First-principles data

(2×1)-reconstructed Si(100) surface with each dimer atom capped by a single H, etch step (*Si)2(*SiH)SiH + F2(g) → (*Si)2SiHF + *SiHF (F2 breaking the Si-Si dimer bond; biaxially strained by -2%), 1.14 nm² cell
functional: r2SCAN+rVV10
remark: this method missed its lab check on barriers; a lower path may exist; for an etchant aimed at that atom, though a free one may go elsewhere; no saddle was found
activation barrier (from the start of the path): 0.00 eV

α-cristobalite SiO2(101) surface with 4.9 single silanol groups/nm², reaction O-Si(OEt)3* + N2H4 → O-Si(OEt)2(NHNH2)* + EtOH (co-reactant's ligand exchange; following O-H* + Si(OEt)4 → O-Si(OEt)3* + EtOH; the grafted Si is bonded to one O of the surface), 1.63 nm² cell
functional: RPBE//r2SCAN+rVV10
remark: r2SCAN+rVV10 missed its lab check on barriers; a higher saddle may lie on the way
activation barrier (from the adsorbed state): 1.44 eV
transition-state energy (relative to the separated reactants): 1.17 eV
reverse barrier (from the adsorbed products): 0.82 eV
overall barrier (largest rise from any state to a later one, desorption included): 1.44 eV

β-Si3N4(0001) surface with 6.0 NH2 groups and 6.0 NH groups per nm², etch step (*N)2(*NH)TiF + HF(g) → (*N)2TiF2···*NH2 (HF adding across the Ti-N back bond (to *NH); Ti in place of the reacting Si atom), 1.50 nm² cell
functional: HSE06-D3(BJ)//r2SCAN+rVV10 with a CCSD(T) cluster correction
remark: r2SCAN+rVV10 missed its lab check on barriers
activation barrier (from the adsorbed state): 0.74 eV
transition-state energy (relative to the separated reactants): 0.06 eV
reverse barrier: 0.90 eV

amorphous Si2N2O terminated with 1.7 NH2, 3.4 OH and 3.4 NH groups per nm², etch step (*NH)(*O)Si(OH)2 + H2O(g) → (*NH)Si(OH)3 + *OH (H2O breaking the Si-O back bond; once the site has reacted with 1 H2O), at the Si that starts bonded to O at 1.62, O at 1.63, O at 1.66 and N at 1.71 Å, whose 1.66 Å bond breaks, 1.18 nm² cell
functional: HSE06-D3(BJ)//r2SCAN+rVV10
remark: r2SCAN+rVV10 missed its lab check on barriers; its edge-sharing tetrahedra may be unusually reactive; one patch of a glass that a learned potential made; one site of one small amorphous model; the surface is metastable, as it has a lower form
activation barrier (from the adsorbed state): 2.18 eV
transition-state energy (relative to the separated reactants): 1.45 eV
reverse barrier: 1.19 eV
overall barrier (largest rise from any state to a later one): 2.18 eV

hydroxylated ZnO(10-10) (wurtzite) with 3.0 terminal OH, 3.0 bridging OH and 3.0 H2O per square nanometre, reaction O-H* + InMe3 → O-InMe2* + CH4 (first ligand exchange), 1.34 nm² cell
functional: RPBE//r2SCAN+rVV10
remark: r2SCAN+rVV10 missed its lab check on barriers; other bonds change too
activation barrier (from the adsorbed state): 0.50 eV
overall barrier (largest rise from any state to a later one, desorption included): 0.66 eV

amorphous Al2O3 (bare surface), etch step CCl4(g) → CCl3 (near the surface, with no covalent bond to it) + Cl (on 1 Al), with the surface's Al-O formed, where the CCl3 is held as a cation (CCl4 breaking its C-Cl bond), 1.11 nm² cell
functional: r2SCAN+rVV10
remark: not checked against measurements; one patch of a glass that a learned potential made
activation barrier (from the adsorbed state): 0.30 eV
transition-state energy (relative to the separated reactants): -0.38 eV
reverse barrier: 0.16 eV
overall barrier (largest rise from any state to a later one): 0.30 eV

adsorbate-free Ge-terminated Si(001) surface with 2×1 periodicity, reaction N (adatom) + Ge (top layer) → N (top layer) + Ge (adatom) (an adatom's exchange into the top layer), 2.36 nm² cell
functional: RPBE//r2SCAN+rVV10
remark: not checked against measurements
activation barrier (largest rise from a minimum to a saddle): 0.38 eV
reverse barrier (largest rise from a minimum to a saddle): 1.20 eV

Si0.5Ge0.5(100) in which every dimer has its Si capped by OH and its Ge by H, on alternate sides of the row, etch step (*GeH)(*Si)2Si(OH) + HBr(g) → (*GeH)(*Si)SiBr(OH) + *SiH (HBr breaking the Si-Si back bond), at a site where one Si atom starts bonded to O at 1.66, Si at 2.35, Si at 2.37, Ge at 2.47 Å, 1.22 nm² cell
functional: HSE06-D3(BJ)//r2SCAN+rVV10
remark: r2SCAN+rVV10 missed its lab check on barriers; a lower path may exist; one random arrangement of the alloy; other bonds change too
activation barrier (from the adsorbed state): 1.47 eV
transition-state energy (relative to the separated reactants): 0.98 eV
reverse barrier: 1.52 eV

clean AlN(0001)-2×2 with Al adatoms, reaction B(C2H5)3(g) → B(C2H5)2* + C2H5* (dissociative adsorption; B(C2H5)2 goes to the Al adatom and C2H5 to the Al rest atom) at an adatom and the nearest rest atom (bare Al and bare Al), 1.00 nm² cell
functional: r2SCAN+rVV10
remark: this method missed its lab check on barriers
activation barrier (from the adsorbed state): 0.72 eV
transition-state energy (relative to the separated reactants): -0.68 eV
reverse barrier: 0.45 eV
overall barrier (largest rise from any state to a later one): 0.72 eV

H-terminated diamond(100)-(2×1) with one H per dimer atom, etch step (*C)2(*CH)CH + I(g) → (*C)2(*CH)C• + HI(g) (I• taking H), 1.01 nm² cell
functional: HSE06-D3(BJ)//r2SCAN+rVV10 with a CCSD(T) cluster correction
remark: this method missed its lab check on barriers; no saddle was found; semilocal DFT tends to lower or remove radicals' barriers; the gas has taken charge in one state, which semilocal DFT tends to put too low
activation barrier (from the adsorbed state): 1.76 eV

TiN(111) with a complete O layer at the next N layer's sites and H on 1/3 of the O, reaction O-H* + WF6 → O-WF5* + HF (first ligand exchange), 0.93 nm² cell
functional: RPBE//r2SCAN+rVV10
remark: r2SCAN+rVV10 missed its lab check on barriers
activation barrier (from the adsorbed state): 1.30 eV
transition-state energy (relative to the separated reactants): 1.07 eV
reverse barrier (from the adsorbed products): 0.53 eV
overall barrier (largest rise from any state to a later one, desorption included): 1.30 eV

fluorinated β-Ga2O3(010) with 11.6 F/nm², ligand transfer F* + B(OCH3)3 → OCH3* + BF(OCH3)2, which hands OCH3 to a top Ga atom (originally bonded to 3 F and 2 O), 1.37 nm² cell
functional: RPBE//r2SCAN+rVV10
remark: r2SCAN+rVV10 missed its lab check on barriers; a higher saddle may lie on the way; a lower path may exist; the saddle may be that of another motion; the surface is metastable, as it has a lower form
activation barrier (from the adsorbed state): 1.33 eV
transition-state energy (relative to the separated reactants): 1.19 eV
reverse barrier (from the adsorbed products): 0.05 eV
overall barrier (largest rise from any state to a later one, desorption included): 1.33 eV

unpassivated GaAs(110) surface, etch step CHF3(g) → CHF2 (on 1 As) + F (on 1 Ga) (CHF3 breaking its C-F bond), 1.35 nm² cell
functional: rev-vdW-DF2//r2SCAN+rVV10
remark: not checked against measurements
activation barrier (from the adsorbed state): 1.23 eV
transition-state energy (relative to the separated reactants): 1.01 eV
reverse barrier: 1.63 eV
overall barrier (largest rise from any state to a later one): 1.23 eV

otherwise clean Ge(001)-(2×1) surface, reaction AsH2* → AsH* + H* (decomposition of an adsorbed fragment; the group's H moves to a surface Ge atom that is three or more bonds from its site, and its As atom bonds to a surface Ge atom that is two bonds from its site) at the two atoms of one dimer (Ge-AsH2 and Ge-H), 2.56 nm² cell
functional: RPBE//r2SCAN+rVV10
remark: r2SCAN+rVV10 missed its lab check on barriers; a lower path may exist; other bonds change too; the saddle covers only part of the step
activation barrier: 1.88 eV

clean Co(0001), reaction CCTBA → CO* + C11H10Co2O5* (dissociative adsorption), 0.84 nm² cell
functional: RPBE//r2SCAN+rVV10
remark: r2SCAN+rVV10 missed its lab check on barriers; crowded by its periodic images
activation barrier (from the adsorbed state): 0.45 eV
transition-state energy (relative to the separated reactants): 0.68 eV
reverse barrier: 0.44 eV
overall barrier (largest rise from any state to a later one): 0.68 eV

pristine (001) facet of anatase TiO2, etch step *Ti + *OH + HBr(g) → *Ti-Br + H2O(g) (HBr turning OH into H2O; once the site has reacted with 1 HBr), 1.28 nm² cell
functional: r2SCAN+rVV10
remark: not checked against measurements; a barrierless path may exist; a higher saddle may lie on the way; no saddle was found; the surface is metastable, as it has a lower form
activation barrier (from the start of the path): 1.10 eV